Simulation summary

We ran HSE06 on r2SCAN geometries on an O atom (bonded to 1 In, 1 Ga and 2 Zn; 3.85 Å from the defect) at interstitial H (charge +1; as a hydroxyl; nearest metals Ga at 2.4 Å, In at 2.7 Å, Zn at 2.9 Å, In at 2.9 Å and Zn at 3.2 Å) in amorphous InGaZnO4 of low density (4.75 g/cm³) (remark: such values missed their lab check; a learned potential made the glass) and found that its C_Q(¹⁷O) is 2.92 MHz. We ran RPBE//r2SCAN+rVV10 on the etch step (*O)SiF3 + HF(g) + HF(g) → *OH + HF(g) + SiF4(g) (HF breaking the last Si-O back bond, with a second HF as the proton's relay; once the site has reacted with 2 HF) on a-SiO$_{2}$ surface, OH coverage 4.1 nm⁻² (initial bond lengths at one Si site: Si–F 1.56, 1.57, 1.57 Å, Si–O 1.60 Å, cell area 1.45 nm²) (remark: not checked against measurements; one patch of a glass that a learned potential made; one site of one small amorphous model; the surface is metastable, as it has a lower form) and found that its total co-adsorption energy of the two molecules in the initial state, negative for binding is -0.34 eV, its E$_{rxn}$, isolated reactants to isolated products is -0.32 eV, its minimum ΔE$_{rxn}$ over the sites sampled (separated reactants → separated products) is -0.47 eV and its energy change from the separated reactants to the products as adsorbed, desorption not included is -0.46 eV.